1. ZnZr(SO4)3 (space group R3c), (11-20) surface, ending in 4 O over S and S, from the bulk band edges: HSE ionization potential (IP) 10.74 eV
2. (0 1 0)-oriented BaSb₂Xe₅F₂₂ surface (space group Fmmm), top layer 2 F, then 2 F, from the bulk band edges: HSE ionization potential (IP) 9.42 eV
3. (0 1 0)-oriented gadolinium aluminate perovskite surface (space group Pnma), top layer half a plane of GdO, then O, from the bulk band edges: r²SCAN ionization potential (IP) 4.43 eV
4. cesium europium bromide (CsEuBr₃) (space group Pnma), (0 1 0) surface, top layer CsBr, then Br, from the bulk band edges: r2SCAN+rVV10 ionization potential (IP) 2.42 eV
5. BaTiRuO6 (space group P312), (0001) surface, ending in half a plane of Ba over 3 O, from the bulk band edges: r²SCAN ionization potential (IP) 3.72 eV
6. (0 1 0)-oriented HfMoO₄ surface (space group C2/m), top layer O, then HfMoO₂, from the bulk band edges: HSE ionization potential (IP) 6.50 eV
7. BiMoO4F (space group C2/m), (20-1) surface, ending in O over Bi, from the bulk band edges: HSE ionization potential (IP) 7.69 eV
8. sodium hydroxide (NaOH) (space group P2₁/m), (1 1 1̄) surface, top layer O, then NaH, from the bulk band edges: r2SCAN+rVV10 ionization potential (IP) 4.10 eV
9. GdPtSb (space group F-43m), (100) surface, ending in Pt over GdSb, from the bulk band edges: HSE ionization potential (IP) 4.30 eV
10. (1 0 1)-oriented BaCuV₂O₇ surface (space group Pnma), top layer 2 O, then Cu, V, 2 O and 2 O, from the bulk band edges: r²SCAN ionization potential (IP) 7.56 eV
11. (1 0 0)-oriented C₄H₈CuN₄O₈ surface (space group C2/c), top layer H, then CN, from the bulk band edges: r2SCAN+rVV10 ionization potential (IP) 5.75 eV
12. (1 2 0)-oriented C₁₄H₁₆N₂O₈Zn surface (space group P1̄), top layer HO, then H, from the bulk band edges: r2SCAN+rVV10 ionization potential (IP) 6.02 eV
13. (1 0 1̄)-oriented BiIn₃S₆ surface (space group P2₁/m), top layer S, then S and In, from the bulk band edges: HSE ionization potential (IP) 7.13 eV
14. (1 0 0)-oriented CuCd₂(PO₄)₂ surface (space group P1̄), top layer half a plane of Cu, then O, from the bulk band edges: r²SCAN ionization potential (IP) 6.73 eV
15. (1 0 1̄)-oriented Sr₂FeUO₆ surface (space group P2₁/c), top layer O, then O, from the bulk band edges: r2SCAN+U ionization potential (IP) 4.53 eV
16. barium tetragermanate (BaGe₄O₉) (space group P321), (101̄0) surface, top layer O, then GeO, from the bulk band edges: HSE ionization potential (IP) 9.26 eV